Computed values

We ran optB88-vdW//rev-vdW-DF2 on the dissociation of Ru(acac)3* into Ru(acac)2* and acac* on Ru(0001) with 7.5 preadsorbed H atoms per nm² (1.59 nm² cell, acac: acetylacetonate) (remark: the same calculation in rev-vdW-DF2 missed its lab check on clean surfaces' barriers; DFT didn't follow the whole path) and found that its Ea from the adsorbed reactant is 0.27 eV.
We ran r2SCAN+rVV10//rev-vdW-DF2 on the reaction RhO(EtCp)* → RhO* + (EtCp)* on Rh(111) (remark: the same calculation in rev-vdW-DF2 missed its lab check; DFT didn't follow the whole path; the slab's lower magnetic state isn't used) and found that its Ea from the adsorbed reactant is 0.78 eV.
When the reaction AlF* → Al* + F* on Mo(111) is calculated with optB88-vdW//rev-vdW-DF2 (remark: the same calculation in rev-vdW-DF2 missed its lab check), the Ea from the adsorbed reactant is 0.39 eV and the saddle-point energy with respect to the gaseous reactant is -2.59 eV.
When the dissociation of adsorbed CO2 into adsorbed CO and O on CH-precovered Ir(111) (3.9 CH per nm²) (simulation cell of 1.03 nm² in the surface plane) is calculated with RPBE//rev-vdW-DF2, the Ea from the adsorbed reactant is 1.32 eV, the reverse activation barrier from the separately adsorbed products is 1.14 eV, the saddle-point energy with respect to the gaseous reactant is 1.39 eV and the ΔΔE_TS (covered − clean, each vs. gas phase) is 0.30 eV.
When the reaction CN* → C* + N* on Si-terminated tetragonal MoSi2(112) is calculated with r2SCAN+rVV10//rev-vdW-DF2 (remark: the same calculation in rev-vdW-DF2 missed its lab check; the surface itself rearranges; a much lower path may exist), the Ea from the adsorbed reactant is 2.08 eV.
We ran rev-vdW-DF2 on the reaction CH2C(CH2)NCCH2* → CH2C(CH2)N* + CH2C* on Al-terminated θ-CuAl2(001) (remark: this method missed its lab check; the surface itself rearranges) and found that its Ea from the adsorbed reactant is 1.11 eV.
We ran optB88-vdW//rev-vdW-DF2 on the reaction CNH* → CN* + H* on Si/Ti-terminated C54-TiSi2(131) (axes a < b < c) (remark: the same calculation in rev-vdW-DF2 missed its lab check) and found that its Ea from the adsorbed reactant is 1.11 eV.